DFT results

crystal; space group; case; theory; remark; work function φ [eV]
Sc₅PdGa₄; P4/mmm, #123; (110)-oriented surface, 7.0 Å film; BEEF-vdW; -; 4.05
Rh₃PtAl₄; P4/mmm, #123; (110)-oriented surface, 4.1 Å film; r²SCAN+SOC; -; 4.84
TaW₂Mo; P4mm, #99; (110)-oriented surface, 9.0 Å film; HSE12s; -; 4.75
In5P4Sb; -; (010) film, about 11 Å thick ({110} on the underlying cubic axes), with N for the outermost P; r2SCAN; -; 4.37
Sr₂Ca₂SbBiO; I4mm, #107; (100)-oriented surface, 11.9 Å film; HISS+SOC; doubtful; 3.08
MoNi₅; Cmmm, #65; (100)-oriented surface, 7.1 Å film; r2SCAN; -; 4.77
Ga2PSb; -; (010) film, about 7 Å thick ({11-20} on the underlying hexagonal axes), with In for the outermost Ga; HSE06; -; 4.24
PdAu₂Sn₂; C2/c, #15; (001)-oriented surface, 9.8 Å film; PBEsol; -; 4.52
IrPTe; -; (100) film, about 10 Å thick (on the ordered crystal's own axes); LDA; -; 5.01
TiTaWAl; P4mm; (110) surface, 4.6 Å film; r2SCAN; -; 4.92
Ti₄Ir₂Co; R3̄m, #166; (0001)-oriented surface, 13.8 Å film; r²SCAN+rVV10; -; 3.12
CoPtNiSi3; R3m; (11-20) surface, 7.4 Å film; BLYP; doubtful: the cells may differ in a second way, such as a distortion that only some of them made, so their differences needn't come from the stated change; 4.53
ScS; P6₃/mmc, #194; (101̄0)-oriented surface, 12.3 Å film; rev-vdW-DF2; -; 3.86
Heusler ScCu₂Ga; -; (110)-oriented surface, 6.5 Å film; r²SCAN+SOC; -; 4.07
TaMoSe₄; -; chlorine-on-selenium substitution (next to 3 Ta) in a sheet, 1 in 24; SG4; -; 5.01
Pt₂Ag₃; -; (110) film, about 9 Å thick ({210} on the underlying cubic axes); rev-vdW-DF2; -; 5.02
ScAgAs₂; -; (101) film, about 11 Å thick (on the ordered crystal's own axes); HSE06; -; 3.42
Au8CuIn2; Immm; (001) surface, 5.9 Å film; r2SCAN; doubtful; 4.73
BaAgSb; -; (100) film, about 7 Å thick (on the ordered crystal's own axes); r2SCAN; -; 3.31
IrGa₂O₆; Pnnm, #58; (100)-oriented surface, 9.0 Å film; PBEsol; -; 6.84
TaNb₇; I4/mmm, #139; (100)-oriented surface, 11.6 Å film; BEEF-vdW; -; 4.73
SnZn₂Sb₂; I4cm, #108; (100)-oriented surface, 16.6 Å film; PBEsol; -; 4.83
TiCuSb; I4/mmm, #139; (001)-oriented surface, 20.1 Å film; r2SCAN; -; 3.68
DyS; -; (110) film, about 8 Å thick; PBEsol; not the ground state; 2.64